DFT results

| Compound | Symmetry | System | Functional | Atomic spin population (Voronoi partitioning) [electrons] |
|---|---|---|---|---|
| diamond cubic Si | Fd-3m | interstitial Ti, charge +1, spin 3/2, about Td symmetry, nucleus: Si with 4 Si at 2.33 to 2.42 Å and 1 Ti at 2.47 Å, 2.47 Å from the atom with the most spin, mean of 4 alike | DD-PBE0 on HSE06 geometries | 0.058 |